DFT results

[rev-vdW-DF2] elementary step IrCl(CO)3* + Al* → Ir(CO)3* + AlCl* on Ir(111): Ir-Cl bond length in the transition state (breaking bond) = 2.89 Å, Cl-Al bond length in the transition state (forming bond) = 3.20 Å, modulus of the imaginary harmonic frequency of the transition structure on a rigid slab = 52 1/cm, net atomic Bader charges summed over the adsorbate in the transition state = 0.80 e, ZPE correction to the forward barrier = -0.01 eV
[rev-vdW-DF2] reaction IrCl3* + Si* → IrCl2* + SiCl* on Si-terminated IrSi(011) (axes b < a < c) (remark: the surface itself rearranges; a lower path, on which other bonds change too, may exist; the path may not begin at the reactant's pose): Ir-Cl bond length in the transition state (breaking bond) = 2.33 Å, Cl-Si bond length in the transition state (forming bond) = 3.13 Å, modulus of the imaginary harmonic frequency of the transition structure on a rigid slab = 26 1/cm, net atomic Bader charges summed over the adsorbate in the transition state = -1.19 e, ZPE correction to the forward barrier = -0.01 eV